Computed values

r2SCAN meta-GGA gives an a-Y<sub>0.7</sub>La<sub>0.3</sub>O<sub>1.5</sub> gate dielectric on 4H-SiC (remark: a learned potential made the glass) an insulator density of 5.296 g/cc and an ε<sub>inf</sub> (insulator) of 3.873. r2SCAN meta-GGA predicts that amorphous Si0.9P0.1O2.05 on 4H-SiC (remark: a learned potential made the glass) has an insulator density of 2.261 g/cc and an ε<sub>inf</sub> (insulator) of 2.149.